{"formula": "tetragonal IrRuSnTi", "sg": "No. 119", "xc": "DFT-PBEsol", "Debye temperature (elastic) [K]": 376.7}
{"formula": "tetragonal CuPdV2", "sg": "No. 123", "xc": "DFT-PBEsol", "Debye temperature (elastic) [K]": 451.4}
{"formula": "monoclinic FMgO4PSr", "sg": "No. 15", "xc": "PBEsol0", "Debye temperature (elastic) [K]": 513.4}
{"formula": "BaSr2Ga", "sg": "P4/mmm", "xc": "DFT-HSE06", "Debye temperature (elastic) [K]": 157.6}